Simulation summary

Formula; System; Functional; Chlorine-yttrium distance in the transition-state geometry, for the bond that forms [angstrom]; Silicon-fluorine distance in the transition-state geometry, for the bond that forms [angstrom]; Silicon-chlorine distance in the transition-state geometry, for the bond that breaks [angstrom]; F–Y separation at the saddle point (shortest of 3 bonds broken in the reaction) [angstrom]; F–Y separation at the saddle point (longest of 3 bonds broken in the reaction) [angstrom]; Lower bound on the imaginary frequency of the transition state [cm⁻¹]
fluorinated (111)-oriented slab of bixbyite Y2O3 with 3.1 × 10¹⁴ fluorine atoms per cm²; ligand transfer F* + SiCl2(CH3)2 → Cl* + SiFCl(CH3)2, which hands Cl to a top Y atom (originally bonded to 3 O and 3 F), 1.94 nm² cell; r2SCAN+rVV10; 4.08; 1.94; 2.24; 2.45; 2.96; 77